compound  symmetry  system  theory  result
SnTe  -  2D slab  PBEsol  ionization energy 3.99 eV
Sc4Co3  R-3m  -  SOGGA11  formation energy -0.31 eV/atom
InBi  Fm-3m  -  r²SCAN  density of states within about 0.2 eV of the Fermi level 0.627 states/eV per atom; mean Fermi velocity 10.72 10⁵ m/s
ZrNiGe  P4/nmm  -  r²SCAN  density 7.804 g/cm³; mean distance to the nearest neighbour 2.556 Å; lattice constant a 3.841 Å; lattice constant c 6.418 Å; mean distance from the Ni site to its 12 nearest neighbours 2.663 Å